First-principles data

Al3Ga2Zr (C2/c, no. 15)
functional: r²SCAN
formation enthalpy: -0.3 eV per atom

PdPS (Pbcn), sheet, 2 layers
functional: HISS
theoretical E_gap: 2.6 eV
experiment: bulk PdPS (Pbcn): band gap = 1.4 eV (single crystal, 300 to 450 K, thermal gap, twice the activation energy, resistivity vs temperature)

HfCoSi (Pnma), (001) surface, 14.0 Å film
functional: GGA-PBEsol
surface energy per unit area: 2.9 J/m²

Pt2Se3Te (P1, no. 1), neutral Pt vacancy (next to 4 Se and 2 Te), 36-atom supercell, elemental reference states
functional: r²SCAN+D3(BJ)
formation enthalpy: 2.5 eV

D019 Fe3Ge (P63/mmc), (10-11) surface, 6.0 Å film
functional: PBEsol+DMFT
largest local d moment surviving at long times in the paramagnet: 2.131 Bohr magnetons
max. instantaneous d moment: 2.515 Bohr magnetons

FeWV2 (110) (Fm-3m, no. 225), t_film = 8.3 Å
functional: r²SCAN
remark: doubtful
density of states within about 0.2 eV of the Fermi energy: 0.845 states/eV per atom

indium niobate (C2/m, no. 12)
functional: r²SCAN
lattice constant a: 13.25 Å
b-axis length: 3.890 Å
unit-cell parameter c: 6.967 Å

SnSe5 (C2/m), sheet, 2 layers
functional: HSE12s
ionisation energy: 6.1 eV

Fe3Mn (110) (P4/mmm, no. 123), t_film = 5.9 Å
functional: r²SCAN
density of states within about 0.2 eV of the Fermi energy: 0.906 states/eV per atom
near-E_F spin polarization: -53.93 %
largest on-site spin moment: 3.336 Bohr magnetons

N2S3Cl2 (P21), sheet, 1 layer
functional: HSE06+D3
electron effective mass: 0.79 m_e

NbMo3As6 (Cm), neutral Nb-on-Mo antisite (next to 6 As), 30-atom cell, from the pure elements
functional: MACE-MPA-0 (machine-learned potential)
formation enthalpy: -0.4 eV

GeSi7C7Sn (Cm, no. 8), neutral Ge-on-Si antisite defect (site 5 of 7), 48-atom supercell, elemental reference states
functional: optB88-vdW
remark: doubtful: it includes the strain energy of another functional's geometry
formation enthalpy: 1.2 eV

Au2RhY (I-4m2, no. 119), neutral Y-on-Au antisite defect (site 2 of 2), 32-atom host supercell
functional: HISS
density of states within about 0.4 eV of the Fermi energy: 0.293 states/eV per atom

L21 AlCu2Ti, Re replacing Ti, 1 out of 8
functional: LDA
density of states within about 0.4 eV of the Fermi energy: 0.565 states/eV per atom

SnAg5Sc6, (001) thin film, ~7 Å slab cut parallel to {110} of the cubic parent structure, with Mg occupying the outermost Ag sites
functional: WC
density of states within about 0.2 eV of the Fermi energy: 1.463 states/eV per atom

InBiS (C2/m), sheet, 5 layers
functional: HSE06+D3
theoretical direct gap E_g,dir: 1.297 eV

Ca4LaY3Te8 (R-3m), S substituting for Te (next to 3 Ca, 1 La and 2 Y), 1 in 16
functional: LDA
density of states within about 0.4 eV of the Fermi energy: 0.426 states/eV per atom

Sn2AgLa2 (100) (P4/mbm, no. 127), t_film = 15.2 Å
functional: r²SCAN
work function: 2.8 eV

Co4Ir (I4/m, no. 87)
functional: PET-OMat-S (machine-learned potential)
G_VRH: 96.53 GPa
VRH Young's modulus: 234.0 GPa
elastic tensor component C11: 242.9 GPa
elastic tensor component C12: 71.57 GPa
elastic tensor component C13: 96.44 GPa
elastic tensor component C33: 204.4 GPa

CdZn5SSe5 (P3m1), Ga substituting for Zn (site 1 of 5), 1 in 15
functional: r²SCAN+rVV10
remark: doubtful: the moment doesn't fit the electron count, so bands are partly filled on this k-mesh
M_tot per cell: 0.875 Bohr magnetons
largest on-site spin moment: 0.220 Bohr magnetons

Ag2Ba3 (R-3, no. 148)
functional: r²SCAN
lattice constant a: 10.54 Å
unit-cell parameter c: 19.39 Å

thallium manganese chloride (001) (Pnma, no. 62), t_film = 14.4 Å
functional: HSE
net magnetization: 1.0 μB/atom

ruthenium metal (0001) (R-3m, no. 166), t_film = 10.7 Å
functional: OFR2
work function: 5.0 eV
experiment: Ru (P63/mmc): work function = 5.52 eV (single crystal, (0001) face, photoemission)

MoNi5 (P-62m), (10-10) surface, 3.8 Å film
functional: GGA-PBEsol
theoretical E_gap: 0.0 eV

ZnTa2O6 (P42/mnm), (001) surface, 13.7 Å film
functional: r²SCAN
E_vac − E_CBM: 4.6 eV

AlPtCa (Pbcm, no. 57), neutral Pt-on-Al antisite defect, 24-atom host supercell
functional: GGA-PBEsol
density of states within about 0.4 eV of the Fermi energy: 0.441 states/eV per atom

NiMg2S2O2 (Cmmm, no. 65)
functional: PET-OMat-S (machine-learned potential)
bulk modulus: 90 GPa

AlTi2C (11-20) (R3m, no. 160), t_film = 4.5 Å
functional: r²SCAN+D3(BJ)-ATM
work function: 3.6 eV

MgSc2CSn (P2/m, no. 10), Cd replacing Mg, 1 out of 6
functional: r²SCAN
lattice constant a: 4.385 Å
b-axis length: 4.553 Å
unit-cell parameter c: 4.553 Å
average distance from the dopant site to its 2 nearest neighbors: 2.248 Å
relative change in volume per atom: 0.543 %

CuAg4 (100) (Cmcm, no. 63), t_film = 5.9 Å
functional: HSEsol
theoretical E_gap: 0.0 eV

W8Nb2Ta (001) (C2/m, no. 12), t_film = 20.6 Å
functional: N12
remark: doubtful: it includes the strain energy of another functional's geometry
surface energy per unit area: 3.8 J/m²

AlCoY2 (P4/mmm, no. 123)
functional: r²SCAN
density of states within about 0.4 eV of the Fermi energy: 0.479 states/eV per atom
near-E_F spin polarization: 16.07 %
largest on-site spin moment: 1.566 Bohr magnetons